Simulation summary

Rh3Pt13 intermetallic in Amm2, No. 38, neutral Rh vacancy defect (next to 11 Pt and 1 Rh), 32-atom cell, Rh-rich | PET-OMAD-S (machine-learned potential) | formation energy: 1.1 eV
Hf4GeC2S in P-6m2, neutral Hf interstitial, 32-atom cell, from the pure elements | DFT-HSE06 (remark: doubtful: it includes the strain energy of another functional's geometry) | formation energy: 2.8 eV